Simulation summary

When the Pt_C defect in carbon (C) (space group No. 227) (charge -1, spin 3/2, about Td symmetry, nucleus: C with 4 C at 1.52 to 1.55 Å, 3.94 Å from the atom with the most spin, mean of 12 alike) is calculated with r2SCAN on HSE06 geometries (remark: in a test radical the isotropic part was over 25% off the all-electron value), the ¹³C isotropic hyperfine parameter a_iso is 15.3 MHz and the axial component b of the carbon-13 hyperfine tensor (A∥ = a + 2b) is 1.23 MHz.